{"formula": "Al₃Pt₃PdGe", "sg": "P1, No. 1", "xc": "PBE", "remark": "doubtful: it includes the strain energy of another functional's geometry", "mixing enthalpy with respect to R3 Pd₄Al₃Ge and R3 Pt₄Al₃Ge [meV/atom]": -10.54}